Calculated properties

In substituting for Pd (next to 2 Pd, 6 Ru and 4 Ta) in Ta2Ru3Pd3 [Pmmm] (1 in 12) was studied in DFT (r2SCAN), where its DOS within ~0.4 eV of EF equals 0.645 states/eV per atom.
Sc₆Sb₃AsSe₂ [C2/m, #12] was studied in r²SCAN+SOC, where its DOS within ~0.4 eV of EF equals 0.378 states/eV per atom.